* AlSb(110) on a SiB$_{3}$(010) substrate: r2SCAN+rVV10 interfacial work of separation 2.00 J/m^2, shortest nearest-neighbor distance across the interface 2.11 angstrom, interfacial dipole -1.36 eV
* Bi$_{2}$Se$_{3}$(0001)/KI(100) interface: r2SCAN+rVV10 with HSE06 band edges barrier height for holes going from Bi$_{2}$Se$_{3}$ to KI 0.24 eV
* TiSb$_{2}$(112) on a Pa(110) substrate: r2SCAN+rVV10 interfacial work of separation 2.41 J/m^2, shortest nearest-neighbor distance across the interface 3.02 angstrom, work function difference (TiSb$_{2}$ minus Pa) 0.87 eV
* Pb–diamond(001) interface: DFT-r2SCAN interfacial energy per unit area (γ$_{int}$) 4.47 J/m^2
* In(101)/ThO$_{2}$(111) (fluorite type): r2SCAN+rVV10 (remark: this method failed a lab check: a work of adhesion's change between two substrates) interfacial work of separation 0.56 J/m^2, interfacial work of adhesion (bounded above by 2γ of the metal) 0.56 J/m^2, equilibrium wetting angle θ$_{eq}$ 85 °
* ScAlN$_{2}$(110) on a Cu(110) substrate: r2SCAN+rVV10 (remark: an idealized interface; this method failed its lab check) inverse interfacial capacitance density in the optical limit -0.2 m²/F, ΔEOT (frozen ions) -0.1 angstrom
* MgPd–β-Ga$_{2}$O$_{3}$(001) interface: r2SCAN with HSE06 band edges (remark: this method failed its lab check) Schottky barrier height for electrons 0.07 eV, Schottky barrier height for holes 4.11 eV
* rhombohedral GeTe(11-20) on a cubic C(110) substrate: r2SCAN+rVV10 shortest nearest-neighbor distance across the interface 2.05 angstrom
* Fm-3m Rh(100) on I-42d CdSnP2(100): r2SCAN+rVV10 shortest nearest-neighbor distance across the interface 2.24 angstrom, interfacial dipole 0.46 eV
* bismuth replacing silicon at the interface between NiSi(001) and Si(001), 0.56 x 10^14 cm^-2: DFT-r2SCAN (remark: the contact is strongly strained; the reference site may not be converged; an idealized interface; this method failed its lab check) E(impurity at interface) − E(impurity in bulk Si) -1.27 eV, ΔE$_{seg}$ (NiSi bulk → interface) -2.34 eV
* La$_{x}$Bi$_{1-x}$LuO$_{3}$ (x = 0.5)/BiYO$_{3}$ interface, coherently strained to (001)-oriented La$_{0.5}$Bi$_{0.5}$LuO$_{3}$: a dielectric-dependent hybrid+SOC (remark: this method failed a lab check: barrier for electrons) barrier height for electrons going from La$_{0.5}$Bi$_{0.5}$LuO$_{3}$ to BiYO$_{3}$ -0.157 eV
* Nb$_{3}$Au$_{2}$–AlGaSb$_{2}$(001) interface: DFT-r2SCAN interfacial energy per unit area (γ$_{int}$) 0.80 J/m^2
* C2221 BaNb2O6(001) on R-3m LaCuO2(01-12): r2SCAN+rVV10 interfacial work of separation 2.17 J/m^2, shortest nearest-neighbor distance across the interface 1.99 angstrom, interfacial dipole 1.34 eV
* Rh$_{2}$Si–AlN(0001) interface: r2SCAN with HSE06 band edges (remark: this method failed its lab check) Schottky barrier height for electrons 2.76 eV, Schottky barrier height for holes 2.85 eV
* monolayer ZrS2 on Pt(100): r2SCAN+rVV10 (remark: the sheet didn't stay whole) unrelaxed work of adhesion 1.992 J/m^2, sheet-to-surface distance 2.085 angstrom, contact work function 5.799 eV, vacuum level shift on adding the 2D layer -0.438 eV
* ZrS(001) on an Y$_{2}$O$_{3}$(110) substrate: r2SCAN+rVV10 shortest nearest-neighbor distance across the interface 2.05 angstrom, interfacial dipole 1.19 eV
* Pd(110) on an YbIn(110) substrate: r2SCAN+rVV10 interfacial work of separation 3.86 J/m^2, shortest nearest-neighbor distance across the interface 2.66 angstrom, work function difference (Pd minus YbIn) 1.28 eV
* V$_{2}$GaC(0001) on an YPO$_{4}$(110) substrate: r2SCAN+rVV10 (remark: this method failed a lab check: work of separation) interfacial work of separation 1.66 J/m^2
* cubic ZrO$_{2}$(110) on a MoO$_{3}$(100) substrate: r2SCAN+rVV10 interfacial work of separation 0.63 J/m^2, shortest nearest-neighbor distance across the interface 2.26 angstrom, interfacial dipole -0.71 eV
* Re(0001)/MgO(110) (rock salt type): r2SCAN+rVV10 separation between the metal and substrate slabs 2.26 angstrom
* Pbam Bi2Al4O9(010) on Pnma Sn2S3(101): r2SCAN+rVV10 with HSE06 band edges barrier height for holes going from Bi$_{2}$Al$_{4}$O$_{9}$ to Sn$_{2}$S$_{3}$ -2.80 eV, barrier height for electrons going from Sn$_{2}$S$_{3}$ to Bi$_{2}$Al$_{4}$O$_{9}$ -0.17 eV
* amorphous SiO$_{2}$/largely crystalline HfO$_{2}$ stack with an La–Lu oxide layer, 50% La and 50% Lu: r2SCAN with HSE06's opening (remark: a learned potential made the glass) calculated slab E$_{g}$ 4.994 eV
* P-62m Pd2Si(11-21) on P42/mnm CoF2(101): r2SCAN+rVV10 with HSE06 band edges (remark: this method failed a lab check: a barrier's change between two metals on one substrate) Schottky barrier height for electrons 2.47 eV, Schottky barrier height for holes 2.50 eV
* BaMg$_{2}$As$_{2}$(10-11) on a SrTa$_{4}$O$_{11}$(11-22) substrate: r2SCAN+rVV10 interfacial work of separation 0.88 J/m^2, shortest nearest-neighbor distance across the interface 1.94 angstrom, interfacial dipole -0.66 eV